Calculated properties

WFeNi₁₄ (space group P4/mmm, No. 123) | r2SCAN | N(E_F) including spin-orbit coupling 1.07 per eV per atom | cohesion energy calculated with SO coupling 4.77 eV atom⁻¹
CaPd2Ag (space group P4/mmm) | r2SCAN | real part of the relative permittivity at 633 nm -2.1 | imaginary part of the dielectric constant at a wavelength of 633 nm 15
Mg3(BO3)F3 (space group P63/m) | r2SCAN | electron effective mass 0.52 m_e
CaEuCl4 (space group Cmmm) | r2SCAN+rVV10 shifted to the HSE06 gap | direct absorption onset at α = 1 μm⁻¹ 3.62 eV | calculated absorption edge offset above E_g 0.04 eV | direct absorption onset at α = 10 μm⁻¹ 4.38 eV | α_dir(589 nm) 0.00 per μm | ideal solar cell efficiency for a 0.5 μm thick absorber with direct absorption only 0.8 %
RaPa2S5 (space group I4/mcm) | HSE06 | calculated direct band gap 0.71 eV
BaAg2SnAs (space group I4mm) | r2SCAN+rVV10 | E_form -0.53 eV atom⁻¹
Tl₃TaSe₂S₂ (space group Fmm2, No. 42) | r2SCAN+rVV10 shifted to the HSE06 gap | long-wavelength refractive index 2.70 | electronic contribution to the dielectric constant 7.32 | RI at 589 nm 2.99 | Δn (long-wavelength limit) 0.015 | Δn at 589 nm 0.027 | direct absorption onset at α = 1 μm⁻¹ 2.86 eV
Sr₃Pd₄Ga₂ (space group C2/m, No. 12) | r2SCAN | interband part of Im ε(ω) at a photon energy of 0.5 eV 74 | interband part of Im ε(ω) at a photon energy of 0.75 eV 44 | interband part of Im ε(ω) at a photon energy of 1 eV 33 | interband part of Im ε(ω) at a photon energy of 1.25 eV 19 | interband part of Im ε(ω) at a photon energy of 1.5 eV 12 | interband part of Im ε(ω) at a photon energy of 2 eV 7.6
NdMg₅Ni (space group Cmcm, No. 63) | r2SCAN | hyperbolic window width 0.00 eV | mean interband ε″ (800–2500 nm) 57
BaCoCm₂S₅ (space group I4/mcm, No. 140) | r2SCAN | occupation n_5p per Ba atom 6.0 | barycentre of the filled part of the Ba 5p band referenced to the valence band edge E_v -12.66 eV | occupation n_3d per Co atom 7.4 | barycentre of the filled part of the Co 3d band referenced to the valence band edge E_v -2.63 eV | occupation number n_6d per Cm atom 1.9 | occupation number n_5f per Cm atom 7.1
Sc₂HfRh (space group Cmcm, No. 63) | r2SCAN | real part of the relative permittivity at 633 nm -0.44 | imaginary part of the dielectric constant at a wavelength of 633 nm 19
CsHfPS₅ (space group P-1, No. 2) | r2SCAN+rVV10 | energy above the hull (EAH) 0.0 meV/atom | crystal binding energy relative to isolated atoms 4.52 eV atom⁻¹ | density 3.83 g/cm3 | ΔE_f with SOC -1.217 eV atom⁻¹